IrMoTaTi (F-43m)
functional: DFT (PBEsol)
formation energy: -0.6 eV/atom

MnRhPtAl (F-43m)
functional: DFT (PBEsol)
formation energy: -0.7 eV/atom

V2HfMoO8 (Cmm2)
functional: DFT (LDA)
remark: doubtful: it includes the strain energy of another functional's geometry
formation energy: -3.0 eV/atom

Ti4Nb4Ir (I4/mmm)
functional: DFT (PBEsol)
formation energy: -0.2 eV/atom

AsCdSbSi (I2_12_12_1)
functional: DFT (LDA)
remark: doubtful: it includes the strain energy of another functional's geometry
formation energy: 0.0 eV/atom

InPtU (P-62m)
functional: MACE-MPA-0 (machine-learned potential)
formation energy: -0.4 eV/atom

AuGaZn2 (P4/mmm)
functional: vdW-DF2
remark: doubtful: it relaxed to a cell whose proportions differ from the given one's by over 8%
formation energy: -0.1 eV/atom

Sc3SiSe2 (C2/c)
functional: hybrid DFT (HSE06)
remark: doubtful: it includes the strain energy of another functional's geometry
formation energy: -1.5 eV/atom

P3Ru (P-1)
functional: DFT (r2SCAN)
formation energy: -0.6 eV/atom

CN4Nb4Ta (I4mm)
functional: r²SCAN+SOC
remark: doubtful: it includes the strain energy of another functional's geometry
formation energy: -1.0 eV/atom

Cd3HgMg4S2Se6 (Cm)
functional: DFT (r2SCAN)
formation energy: -1.1 eV/atom

Cr2Nb3Ta2TiW8 (Pm)
functional: PET-OMat-S (machine-learned potential)
formation energy: 0.0 eV/atom